First-principles data

Task: estimate the mBEEF result for Mg3Sc4Al [P4/mmm, no. 123].
Answer: ΔE_f -0.17 eV per atom

Task: estimate the r2SCAN+D3(BJ) result for TiMo3S4Te4 [P3m1, no. 156] (remark: without LO-TO splitting).
Answer: highest-frequency Γ mode without LO–TO splitting 432 cm^-1

Task: estimate the GGA-PBEsol result for FePtNi10 [C2/m, no. 12].
Answer: bulk modulus B 231 GPa

Q: What does HSE06 hybrid DFT give for ZrNiCuAl [F-43m]?
A: The cell volume per atom is 14.5 Å^3/atom.

Task: estimate the GGA-PBEsol result for PbGe9 [I-4m2, no. 119].
Answer: single-crystal elastic constant C33 94.55 GPa, single-crystal elastic constant C44 43.43 GPa, ν_H 0.253, v_L (polycrystal) 4.277 km s⁻¹, speed of sound (shear waves, polycrystal) 2.460 km s⁻¹ and θ_D^el 280.1 K

Q: What does r2SCAN meta-GGA give for YSc2In3TeS5 [Cm]?
A: The directional harmonic mean hole mass ⟨1/m_h*⟩⁻¹ is 0.599 mₑ and the highest zone-center phonon frequency of the computed cell is 306.6 cm^-1.

Q: What does HSE06 hybrid DFT give for MgAg4Zn2Ga [P4/mmm, no. 123] (remark: doubtful: it relaxed to a cell whose proportions differ from the given one's by over 8%)?
A: The lowest optical-branch frequency at the BZ center (negative for an imaginary mode) is 32.83 cm^-1.

Task: estimate the SevenNet-0 (machine-learned potential) result for NaCuHgGeSSe3 [P1].
Answer: ΔE_f -0.42 eV per atom

Q: What does optB88-vdW give for ScPtPdZn [I-4m2, no. 119]?
A: The ΔE_f is -0.94 eV per atom.

Task: estimate the HISS result for Ga2TeSH2 [P1, no. 1] (remark: doubtful: it includes the strain energy of another functional's geometry).
Answer: energy of mixing ΔE_mix (reference states: GaSH and GaTeH, both in space group P1) 28.18 meV atom⁻¹

Task: estimate the r2SCAN meta-GGA result for ordered W0.75Mo0.25C [P-6m2, no. 187].
Answer: unit-cell parameter a 2.912 Å, lattice parameter c 11.33 Å, calculated density 13.89 g/cm3 and avg. NN distance r_NN 2.197 Å

Task: estimate the GGA-PBEsol result for Na3In2GaO6 [P-31m, no. 162] (under uniaxial strain of +1% in the [0001] direction).
Answer: computed VBM–CBM gap 2.10 eV